Computed values

- Ca-doped Σ3 (111)[1-10] symmetric tilt grain boundary in bcc Mo, solute swapped for a Mo atom 3.8 Å from the plane of the boundary, one per 0.69 nm² of boundary area: r2SCAN (remark: this method missed its lab check) segregation energy from a substitutional site in bulk Mo (negative if bound) 0.27 eV